Simulation summary

formula, symmetry, case, functional, remark, result
AgCuZn₂, I4/mmm, -, PBEsol, -, K0 124 GPa
AsGa₅P₂Sb₂, I4̄m2, -, GAM, -, softest optical mode frequency at q = 0 (negative if unstable) 49.34 1/cm
Li2CdSnSe2Te2, C2, on the lattice of Li2CdGeSe2Te2, AM05, -, calculated electronic band gap 1.09 eV
Pt₂SSe₅Zr, P3m1, "ε_[0001] = +0.75%, uniaxial", r²SCAN+D3(BJ), -, lattice constant a 3.704 Å; lattice parameter c 16.67 Å; density 7.615 g/cm3; mean nearest-neighbour (NN) spacing 2.545 Å; min. S–1NN distance 2.435 Å; first-shell S bond distance (max.) 2.435 Å
CSi₂SrTa₂, P4/mmm, using the SrMo₂Si₂C cell parameters, PBEsol, -, "mean density of states in a window of roughly ±0.2 eV centred on EF 0.456 states/eV per atom; isotropically averaged Drude plasma energy 3.107 eV; basal-plane Drude plasma energy ħω_p 3.397 eV; c-axis Drude plasma frequency 2.422 eV; bulk resistivity × MFP, directional mean 21.86 10⁻¹⁶ Ω m²; basal-plane ρλ 17.98 10⁻¹⁶ Ω m²"
CHf₂N₂V₂, Imm2, -, MACE-MPA-0 (machine-learned potential), -, softest optical mode frequency at q = 0 (negative if unstable) 119.2 1/cm
Cu₂In₃La, P6/mmm, -, PBEsol, -, K0 81 GPa
GePb₂Sn, R3̄m, -, HISS, without LO-TO splitting, highest phonon wavenumber at q = 0 (without LO–TO splitting) 248 1/cm
CNSiZr, R3m, -, r2SCAN, -, mean density of states in a window of roughly ±0.2 eV centred on EF 0.277 states/eV per atom; mean Fermi speed 6.124 10⁵ m/s
TiNbIn, I4mm, on the lattice of HfNbIn, mBEEF, -, mean density of states in a window of roughly ±0.2 eV centred on EF 1.170 states/eV per atom; mean Fermi speed 2.407 10⁵ m/s
Bi₂HfO₆Sr, R3, at p = 9 GPa, PBEsol, -, softest optical mode frequency at q = 0 (negative if unstable) 100.4 1/cm
Rh₅Ti, Cmmm, "ε_[001] = +2%, uniaxial", HISS, -, mean density of states in a window of roughly ±0.2 eV centred on EF 0.572 states/eV per atom; strain energy 5.193 meV/atom; uniaxial stress (tension positive) 6.079 GPa